Simulation summary

Within Quantum ESPRESSO (PBE, charged gate), NC|Si3|CH3 with 12×10¹² holes per cm² is found to have a Stark shift of the gap of 1 meV, a gate voltage of -4.85 V and a capacitance-equivalent thickness of 1.69 nm.